Calculated properties

Compound, Case, Theory, Single-atom spring constant k_max along the stiffest direction with all other atoms clamped [eV/Å²], Intermediate principal value of the onsite force-constant tensor Φ_ii (all other atoms clamped) [eV/Å²], Self-force constant along the softest principal axis with the rest of the lattice frozen [eV/Å²]
2H-AlN, "B(Al)-C(N) associate, charge -1, Cs symmetry, atom: the defect's B, with 1 C and 3 N as neighbours", r2SCAN meta-GGA, 21.6, 12.3, 10.3
C-type Sc2O3, "N(O)-N(O) associate, charge +3, C1 symmetry, atom: the other of the defect's two N, with 1 N and 3 Sc as neighbours", r2SCAN meta-GGA, 94.3, 8.96, 2.30